formula & system & method & remark & Em along [10-1] [eV] & Em along [-12-1] [eV] & lowest-direction migration energy relative to bulk [eV] & migration barrier in the easiest direction minus the bulk's, plus the segregation energy [eV] \\
\hline
diffusion of the interstitial B along the coincidence interface of Al3Sc(111) with Ti-terminated TiN(111) & matched at 1:4 surface cells, rotated by 0°, TiN strained by -3.4% and -3.4% & RPBE & the same calculation in r2SCAN missed its lab check; an idealized interface & 1.30 & 1.30 & -0.26 & -0.67 \\